Computed values

| crystal | symmetry | case | theory | remark | spin polarisation of the electronic states near the Fermi level [%] |
|---|---|---|---|---|---|
| CoCr2Ge(110) surface | F-43m | 6.0-Å-thick slab | DFT-PBEsol | doubtful: the result may have an error that comes from the set-up or the analysis | -52.98 |